First-principles data

## HfTiZr2S6Se2 (space group Cm)
LDA results
remark: doubtful: it includes the strain energy of another functional's geometry
energy of mixing from HfZrS3Se and TiZrS3Se in the Pm structure: 4.687 meV/atom